Simulation summary

Calculations on AlSiCN in P3m1, #156 (biaxially strained by +2.4% in the (0001) plane, cell otherwise fixed) with DFT-LDA yield an energy difference ΔE with respect to the unstrained lattice of 20.27 meV atom⁻¹ and an average in-plane stress (tensile positive) of 12.60 GPa.